Computed values

[r²SCAN] Zr3Ni3Ga8 [C2/m, monoclinic]: average partial charge on zirconium by Bader partitioning = 1.50 e, average partial charge on nickel by Bader partitioning = -0.72 e, average partial charge on gallium by Bader partitioning = -0.29 e
[r²SCAN+U] Li2CeMoO4 [I-4m2]: average partial charge on lithium by Bader partitioning = 0.91 e, average partial charge on cerium by Bader partitioning = 2.02 e, average partial charge on molybdenum by Bader partitioning = 1.89 e, average partial charge on oxygen by Bader partitioning = -1.43 e
[r²SCAN] LaAu5 [P6/mmm, hexagonal]: average partial charge on lanthanum by Bader partitioning = 1.78 e, average partial charge on gold by Bader partitioning = -0.36 e
[r²SCAN+rVV10] Ba4SiAs4 [P-43n]: average partial charge on barium by Bader partitioning = 1.33 e, average partial charge on silicon by Bader partitioning = 0.82 e, average partial charge on arsenic by Bader partitioning = -1.53 e